Computed values

* gaseous SnHCl, name: chlorohydridotin: ωB97M-V//ωB97X-D3(BJ) Sn 5p share of the orbital emptied by vertical ionization 37 %, H 1s share of the orbital emptied by vertical ionization 22 %, Sn 5s share of the orbital emptied by vertical ionization 20 %, Cl 3p share of the orbital emptied by vertical ionization 18 %, root-mean-square radius of the orbital emptied by vertical ionization 1.9 Å